Simulation summary

Si(OEt)4 adsorbed on α-cristobalite SiO2(101) with 4.9 F per nm², coverage 0.61 per nm², intact
functional: r2SCAN+rVV10
remark: not checked against measurements
adsorption energy (negative if bound): -0.73 eV

HF adsorbed on the Si-terminated Mo3Si(110) surface pre-covered by 14.8 F nm⁻², cell cross-section 1.35 nm^2
functional: RPBE//rev-vdW-DF2
remark: the same calculation in rev-vdW-DF2 missed its lab check on clean surfaces; the surface itself rearranges; the layer rearranges into a lower form than its reference; may include a further rebuilding of the surface
adsorption energy (negative if bound): 0.00 eV
change in adsorption energy from the clean surface (positive if weaker): 0.01 eV

I-precovered (5.1 atoms/nm²), Si-terminated C54-TiSi2(111) with adsorbed Si2Cl6, cell cross-section 1.36 nm^2
functional: rev-vdW-DF2
remark: this method missed its lab check on clean surfaces
adsorption energy (negative if bound): -0.49 eV
change in adsorption energy from the clean surface (positive if weaker): 0.00 eV

atomic F adsorbed on Si-terminated PtSi(011) (axes b < a < c) precovered with 12.7 Pt per nm², 1.58 nm² cell
functional: optB88-vdW//rev-vdW-DF2
remark: the same calculation in rev-vdW-DF2 missed its lab check on clean surfaces; the surface itself rearranges; the layer has a lower arrangement that the search missed; the layer is metastable
adsorption energy (negative if bound): -5.16 eV

1,3-C6H8 on CH2CHCH2-precovered Ru(0001) (2.9 nm⁻²), 1.02 nm² cell, chd: 1,3-cyclohexadiene
functional: rev-vdW-DF2
remark: this method missed its lab check on clean surfaces
adsorption energy (negative if bound): -1.75 eV
change in adsorption energy from the clean surface (positive if weaker): 0.72 eV

I(ads) on IrAl(110) with Al/Ir termination and 7.8 Cl(ads) per nm² already present, cell cross-section 1.02 nm^2
functional: optB88-vdW//rev-vdW-DF2
remark: the same calculation in rev-vdW-DF2 missed its lab check on clean surfaces; the layer rearranges into a higher form than its reference, and a lower one may exist
adsorption energy (negative if bound): -1.36 eV
change in adsorption energy from the clean surface (positive if weaker): 1.48 eV

N2O adsorbate on the Ti-terminated face of bare TiN(111), coverage 1.08 × 10¹⁴ cm⁻², molecular state
functional: r2SCAN+rVV10
remark: this method missed its lab check; the slab's magnetism is unchecked; the slab's magnetism is probably much exaggerated; at best metastable, as a reacted form is lower in r2SCAN+rVV10
adsorption energy (negative if bound): -4.07 eV

Si3H8/NiSi(111) (Ni/Si termination, acac precoverage 1.9 × 10¹⁴ cm⁻²), 1.54 nm² cell, acac: acetylacetonate
functional: optB88-vdW//rev-vdW-DF2
remark: the same calculation in rev-vdW-DF2 missed its lab check on clean surfaces; an adsorbed state may be short-lived
adsorption energy (negative if bound): -0.69 eV

CH3CH(CH3)OH on CH2CHCH2-precovered Mo(110) (2.7 CH2CHCH2/nm²), cell cross-section 1.12 nm^2
functional: rev-vdW-DF2
remark: this method missed its lab check on clean surfaces
adsorption energy (negative if bound): -0.72 eV
change in adsorption energy from the clean surface (positive if weaker): 0.31 eV

Ta(CH3)3Cl2 adsorbed on Al-terminated Al3Ta(110) precovered with 7.2 Cl per nm², 1.4 nm² cell
functional: optB88-vdW//rev-vdW-DF2
remark: the same calculation in rev-vdW-DF2 missed its lab check on clean surfaces; the surface itself rearranges; the layer rearranges into a lower form than its reference; the layer has a lower arrangement that the search missed; may include a further rebuilding of the surface
adsorption energy (negative if bound): -0.96 eV
change in adsorption energy from the clean surface (positive if weaker): -0.30 eV

MeOH adsorbed on amorphous Si3N4 with 4.3 F and 4.3 NH per nm², coverage 0.86 × 10¹⁴ cm⁻², molecular state
functional: HSE06-D3//r2SCAN+rVV10
remark: not checked against measurements; one small patch, and a learned potential made the glass; the surface is metastable, as it has a lower form
adsorption energy (negative if bound): -0.64 eV

I_ad on the Si-terminated NbSi2(10-12) slab already bearing 7.8 CH3 adsorbates per nm², cell cross-section 1.53 nm^2
functional: r2SCAN+rVV10//rev-vdW-DF2
remark: the same calculation in rev-vdW-DF2 missed its lab check on clean surfaces; the surface itself rearranges; may include a further rebuilding of the surface
adsorption energy (negative if bound): -2.67 eV
change in adsorption energy from the clean surface (positive if weaker): 0.22 eV

AlCl3 adsorbed on Al/Rh-terminated RhAl(110) precovered with 15.8 Al per nm², 1.01 nm² cell
functional: rev-vdW-DF2
remark: this method missed its lab check on clean surfaces; the surface itself rearranges
adsorption energy (negative if bound): -1.99 eV

Si2H6 bound to the Si-terminated (210) face of HfSi (unit cell with b < c < a)
functional: optB88-vdW//rev-vdW-DF2
remark: the same calculation in rev-vdW-DF2 missed its lab check; an adsorbate has partly split
adsorption energy (negative if bound): -1.92 eV
formation energy (against SiH4(g) and H2(g)): -1.79 eV

MeOH adsorbed on fluorinated wurtzite ZnO(0001), with 5.6 bridging F per nm², coverage 0.92 × 10¹⁴ cm⁻², molecular state
functional: r2SCAN+rVV10
remark: not checked against measurements; the slab has an unscreened polarization field; a bond of the surface opens
adsorption energy (negative if bound): -1.26 eV

SiMe2(NMe2)2 adsorbed on fluorinated bixbyite In2O3(111), with 3.4 bridging F per nm², coverage 0.56 × 10¹⁴ cm⁻², molecular state
functional: RPBE-D3//r2SCAN+rVV10
remark: not checked against measurements; a bond of the surface opens
adsorption energy (negative if bound): -1.03 eV

SiH4 on Rh(111) with 2.5 Me-amd nm⁻² preadsorbed, 1.57 nm² cell, Me-amd: N,N'-dimethylacetamidinate
functional: rev-vdW-DF2
remark: this method missed its lab check on clean surfaces; it may split as it lands
adsorption energy (negative if bound): -0.16 eV

Al(C2H5)3(ads) on (Al,Co)-terminated CoAl(110) with CO(ads) already present at 4.4 nm⁻², cell cross-section 0.91 nm^2
functional: r2SCAN+rVV10//rev-vdW-DF2
remark: the same calculation in rev-vdW-DF2 missed its lab check on clean surfaces; a bond is so stretched that an adsorbate may be little more than its pieces; a pose with a barely broken bond is lower; an adsorbed state may be short-lived; it may split as it lands; the slab's lower magnetic state isn't used
adsorption energy (negative if bound): -1.77 eV
change in adsorption energy from the clean surface (positive if weaker): 0.12 eV

IrF6 adsorbed on Si-terminated IrSi(011) (axes b < a < c) precovered with 5.1 F per nm², 1.57 nm² cell
functional: optB88-vdW//rev-vdW-DF2
remark: the same calculation in rev-vdW-DF2 missed its lab check on clean surfaces; an adsorbed state may be short-lived
adsorption energy (negative if bound): -1.64 eV

AlEt3 adsorbed on Si(100)-(2×1), with one NH2 and one H on each dimer, and every NH2 on the same side of the row, coverage 0.85 × 10¹⁴ cm⁻², molecular state
functional: HSE06-D3//r2SCAN+rVV10
remark: not checked against measurements; counts from the monomer, though the vapour can be largely dimers
adsorption energy (negative if bound): -1.57 eV

CpH on the Al/Ru-terminated RuAl(110) surface
functional: optB88-vdW//rev-vdW-DF2
remark: the same calculation in rev-vdW-DF2 missed its lab check
adsorption energy (negative if bound): -1.94 eV
formation energy (against CH4(g) and H2(g)): 4.03 eV

SiH4 adsorbed on Ru/Si-terminated CsCl-type RuSi(110) precovered with 3.1 PF3 per nm², cell cross-section 0.97 nm^2
functional: rev-vdW-DF2
remark: this method missed its lab check on clean surfaces
adsorption energy (negative if bound): -1.26 eV

clean alpha-phase Al2O3(1-102) substrate after NH2 adsorption, coverage 0.82 × 10¹⁴ cm⁻², molecular state
functional: r2SCAN+rVV10
remark: not checked against measurements
adsorption energy (negative if bound): -1.56 eV

bare ZrN(100) with adsorbed ethanol, coverage 0.73 × 10¹⁴ cm⁻², molecular state
functional: vdW-DF2
remark: the same calculation in r2SCAN+rVV10 missed its lab check
adsorption energy (negative if bound): -0.86 eV

MoF5 adsorbed on (112)-oriented, Si-terminated tetragonal MoSi2 after prior adsorption of 14.5 F atoms/nm², cell cross-section 1.24 nm^2
functional: r2SCAN+rVV10//rev-vdW-DF2
remark: the same calculation in rev-vdW-DF2 missed its lab check on clean surfaces; the surface itself rearranges; the layer rearranges into a lower form than its reference; an adsorbed state may be short-lived; it may split as it lands; the layer has a lower arrangement that the search missed; may include a further rebuilding of the surface
adsorption energy (negative if bound): -0.98 eV

H2 adsorbed on Si-terminated tetragonal WSi2(112) precovered with 4.8 CH per nm², cell cross-section 1.24 nm^2
functional: rev-vdW-DF2
remark: this method missed its lab check on clean surfaces; the surface itself rearranges
adsorption energy (negative if bound): -0.08 eV
change in adsorption energy from the clean surface (positive if weaker): -0.02 eV

Al/Ni-terminated NiAl(110) precovered with 7.5 CH3 per nm², with a further CH3 adsorbed, cell cross-section 0.94 nm^2
functional: rev-vdW-DF2
remark: this method missed its lab check on clean surfaces; the layer rearranges into a lower form than its reference
adsorption energy (negative if bound): -1.81 eV
change in adsorption energy from the clean surface (positive if weaker): -0.13 eV

octafluorocyclobutane adsorbed on bare AlN(10-10), coverage 1.08 × 10¹⁴ cm⁻², molecular state
functional: HSE06-D3//r2SCAN+rVV10
remark: not checked against measurements
adsorption energy (negative if bound): -0.52 eV

BH3 on Ir(111) with 2.5 Me-amd nm⁻² preadsorbed, 1.61 nm² cell, Me-amd: N,N'-dimethylacetamidinate
functional: rev-vdW-DF2
remark: this method missed its lab check on clean surfaces
adsorption energy (negative if bound): -2.63 eV

CO adsorbed on amorphous Ta2O5 with 4.7 OH per nm², coverage 0.79 per nm², intact
functional: rev-vdW-DF2//r2SCAN+rVV10
remark: not checked against measurements; one small patch, and a learned potential made the glass; the surface is metastable, as it has a lower form
adsorption energy (negative if bound): -0.33 eV

octafluorocyclobutane adsorbed on fluorinated rutile SnO2(110), with 4.7 terminal F and 4.7 bridging F per nm², coverage 0.78 per nm², intact
functional: ωB97M-V//r2SCAN+rVV10
remark: not checked against measurements; depends on the slab's thickness
adsorption energy (negative if bound): -0.48 eV

MoO2Cl2 adsorbed on bare amorphous HfO2, coverage 0.84 per nm², intact
functional: ωB97M-V//r2SCAN+rVV10
remark: not checked against measurements; one small patch, and a learned potential made the glass
adsorption energy (negative if bound): -3.08 eV